Computed values

vdW-DF-cx run on MgLa2Y (100) surface (space group I-4m2), 7.4 Å film finished: electron work function = 2.25 eV
r2SCAN meta-GGA run on V2W5 (001) surface (space group C2/m), 6.9 Å film finished: electron work function = 3.90 eV
HSE06 hybrid DFT run on Ti6Bi2P, thin (10-10)-oriented layer, about 12 Å thick (on the ordered crystal's own axes), with Zr for the outermost Ti finished: electron work function = 3.79 eV
vdW-DF-C09 run on ScPt5Zn4 (110) surface (space group P4/mmm), 6.1 Å film finished: electron work function = 4.37 eV
r²SCAN+rVV10 run on TiCu2Al4 (space group R3m), (11-20) surface, 5.6 Å film finished: electron work function = 4.08 eV
r²SCAN+rVV10 run on La3Co (001) surface (space group Pnma), 6.5 Å film finished: electron work function = 2.64 eV
EV93 run on Zr5Ru (110) surface (space group P4/mmm), 4.6 Å film finished: electron work function = 3.39 eV
DFT (PBEsol) run on RuZn2Si (space group P63/mmc), (10-10) surface, 6.9 Å film finished: electron work function = 4.29 eV
HSE06 hybrid DFT run on ZrCuAl (space group P-62m), (10-10) surface, 22.7 Å film finished: electron work function = 3.47 eV
r2SCAN meta-GGA run on Sn2HgS3 (100) surface (space group I4/mmm), 5.9 Å film finished: electron work function = 4.63 eV
HSE06 hybrid DFT run on ordered Ta0.6Nb0.4C (010) surface (space group Immm), 8.9 Å film finished: electron work function = 3.44 eV
r2SCAN meta-GGA run on La3AuZn2, thin (110)-oriented layer, about 8 Å thick, with Ag for the outermost Au finished: electron work function = 3.10 eV